initially bare Mo(110), then modified (added H: 7.2 per nm²), recoil ejection of MoH from the surface, kick along the outward normal to the group MoH as a whole with ligands that it shared with its neighbours, which has 10 Mo-Mo, 1 Mo-H and 2 H-Mo bonds to the surface and whose Mo lies 1.11 Å below the highest atom, 0.84 nm² cell at 0 K / r2SCAN / mean length of its Mo-Mo bonds to the surface (before the kick): 2.87 Å / length of its Mo-H bond to the surface (before the kick): 2.03 Å / mean length of its H-Mo bonds to the surface (before the kick): 1.98 Å / Mo-H bond length within the group (before the kick): 2.03 Å / total Bader charge of the group (before the kick): -0.23 e / Bader charge of the kicked Mo (before the kick): 0.20 e